Simulation summary

| crystal | system | method | Bader charge of the V atom in charge state +1 [e] | Bader charge of the V atom in charge state 0 [e] | Bader charge of the V atom in charge state -1 [e] |
|---|---|---|---|---|---|
| zinc telluride (ZnTe) | vanadium at the zinc position | r2SCAN+rVV10 | 1.22 | 1.09 | 0.85 |